Simulation summary

Within r2SCAN, an O atom (neighbours Ga at 1.84 Å (which has 4 O), In at 2.17 Å (6 O), In at 2.22 Å (6 O), In at 2.59 Å (6 O); 3.96 Å from the defect) at an O vacancy holding one H (charge +1; as H on metal; the missing O was bonded to 2 Ga and 1 Zn; nearest metals Zn at 2.2 Å, Ga at 2.2 Å, Ga at 2.4 Å, Zn at 2.8 Å and Ga at 3.2 Å) in am-InGaZnO$_{4}$ (remark: such values missed their lab check; a learned potential made the glass) is found to have a ¹⁷O quadrupolar coupling constant C_Q of 4.38 MHz and a quadrupole asymmetry parameter η of 0.11.
Within transition-state theory on rev-vdW-DF2//r2SCAN+rVV10, the reaction O-H* + SiH3Cl → O-SiH3* + HCl on SiOCH, modeled as methylated amorphous SiO$_{2}$ with 2.8 Si-CH$_{3}$ and 1.4 OH per nm² (in-plane cell area 1.45 nm², pressure of the gas 10 Pa) (remark: this method missed its lab check on sticking probabilities; one patch of a glass that a learned potential made; the slab may have a lower form) is found to have a base-10 logarithm of the per-site net rate in s⁻¹ at 150 °C, assuming no competing reactions of -8.1, a base-10 logarithm of the per-site net rate in s⁻¹ at 250 °C, assuming no competing reactions of -6.5, a base-10 logarithm of the per-site net rate in s⁻¹ at 350 °C, assuming no competing reactions of -5.4 and a base-10 logarithm of the per-site net rate in s⁻¹ at 450 °C, assuming no competing reactions of -4.5.
Within r2SCAN+rVV10 + transition-state theory with a kT/h prefactor, a regular In-O bond near the interface of amorphous Al2O3 on amorphous InGaZnO4 (3.3 Å into the amorphous InGaZnO4 from interface 2, total charge 0, reaction: In-O + H2O → In-OH + H-O) (remark: one path at one site in one model; may include a change elsewhere in the stack; not checked against measurements) is found to have a lg(k$_{f}$/s⁻¹), ZPE-corrected, at 125 °C of 7.1 and a lg(k$_{f}$/s⁻¹), ZPE-corrected, at 400 °C of 9.7.
cation-codoped polar orthorhombic HfO$_{2}$ containing Lu (6.25% of cation sites) and Nb (6.25% of cation sites) (stress-free, one Hf$_{28}$Lu$_{2}$Nb$_{2}$O$_{64}$ SQS, monodomain, 1 = long axis, 3 = polarization direction with fluorite as the nonpolar reference) was studied in r2SCAN+rVV10 (remark: not checked against measurements), where its d33 equals -2.0 pm/V, its d31 equals -3.0 pm/V, its d32 equals -1.9 pm/V, its d15 equals -2.5 pm/V, its d24 equals 7.2 pm/V and its piezoelectric strain coefficient d33,f of a laterally clamped film, along c equals -3.54 pm/V.
Within rev-vdW-DF2, SiMe3F adsorbed on bare Ru(0001) (coverage 0.99 per nm², reacted: split into SiC2H6F (on Ru) and CH3 (on Ru), 1 Si-C bond opened) (remark: the same calculation in r2SCAN+rVV10 missed its lab check; other products may be lower) is found to have a reactive chemisorption energy, gas-phase reference (negative = exothermic) of -0.73 eV.
SiMe3(NMe2) adsorbed on a free monolayer of MoS2 (coverage 0.72 × 10¹⁴ cm⁻², molecular state) was studied in RPA+rSE@PBEsol//r2SCAN+rVV10 (remark: not checked against measurements), where its E$_{ad}$ (negative values indicate attraction to the surface) equals -0.56 eV.
the reaction Rh(acac)3* → Rh(acac)2* + acac* on Rh(211) (acac: acetylacetonate) was studied in RPBE//rev-vdW-DF2 (remark: DFT didn't follow the whole path), where its reaction barrier measured from the adsorbed reactant equals 2.02 eV and its apparent activation energy relative to the gas-phase reactant equals 2.05 eV.
Within PBEsol, the band of the Ge-H stretch of GeH bonded to three Ge (2 modes per cell) at the reacting site before the step SiH3* → SiH* + H2(g) (at two bonded surface atoms (Ge-SiH3 and Ge-H)) on otherwise H-covered Ge(110) (1.4 nm² cell) is found to have an intensity-weighted band centre (harmonic) of 1990 cm^-1.
Within r2SCAN + Landauer transport, the Σ67 (337)[1-10] symmetric tilt grain boundary in fluorite CoSi2 (remark: this method missed its lab check on pure metals' clean boundaries; a lower structure may exist; may depend on the cell's size; the boundary changed form in its last relaxation) is found to have a specific resistance of 1.46 fΩ m², an average electron reflection coefficient of 54.1 % and a Landauer conductance per unit cross-sectional area of 0.3707 ×10¹⁵ S/m².
Within HISS + one-dimensional multiphonon theory with HSE06 coupling, rhodium incorporated on the hafnium sublattice in monoclinic hafnia (total magnetic moment 0 μB for q = -1 and 1 μB for q = -2) (remark: the carrier changes its orbital on the way; from an extrapolated curve; such values missed their lab check badly, and real capture can be far faster) is found to have a direct multiphonon electron capture cross-section at 300 K, charge state -1 of 1.2e-17 cm².
Ir(111) with Zr in a quarter of its top layer was studied in r2SCAN+rVV10 (remark: the added element's arrangement is assumed), where its ε$_{d}$ − E$_{F}$ of surface-layer Ir equals -2.16 eV and its ε$_{d}$ − E$_{F}$ of surface-layer Zr equals 1.12 eV.
the gas-phase reaction Al(MeCp)I2 → AlI2 + MeCp was studied in CCSD(T)//PBE0-D3(BJ) (remark: not checked against measurements), where its molar reaction enthalpy at 298 K equals 320.8 kJ/mol.
Within RPBE//rev-vdW-DF2, SiH$_{3}$Cl* dissociation to SiH$_{3}$* + Cl* at the (111) surface of copper (remark: the reactant is unbound in this method, so this means little) is found to have a reaction barrier measured from the adsorbed reactant of 0.45 eV.
gaseous MoSF4⁺ (doublet, rearranged, cation of: tetrafluorosulfidomolybdenum) was studied in ωB97X-D3(BJ), where its ZPVE equals 0.302 eV, its min. harmonic vib. freq. equals 59 cm^-1 and its ω$_{max}$ (harmonic) equals 872 cm^-1.
the third transition state in the aqueous cleavage of the Si-O bond of Si(OH)3-OH by HF (3 further explicit waters, etchant at 1 mol/L, associative path; at this point: Si-O breaks) was studied in B3LYP-D4/C-PCM, where its Si–O distance to the leaving group equals 2.289 Å and its imaginary-mode frequency ν$_{i}$ (magnitude) equals 137 cm^-1.
bis(N,N'-diisopropylacetamidinato)magnesium adsorbed on hydroxylated α-Al2O3(0001), with 15.3 bridging OH per nm² (coverage 0.73 × 10¹⁴ cm⁻², molecular state) was studied in RPBE-D3//r2SCAN+rVV10 (remark: not checked against measurements), where its E$_{ad}$ (negative values indicate attraction to the surface) equals -1.75 eV.